Compound  Space group  Case  Theory  V/N [Å³/atom]
Ge3SiO8  P2  +1% biaxial strain in the (001) plane  PBE  9.2